Calculated properties

Task: estimate the r2SCAN+D3(BJ) result for the point defect Ga(Ge) (site 2 of 2) in HfGe3O8 (#12) (1 in 9).
Answer: substitution energy 1.19 eV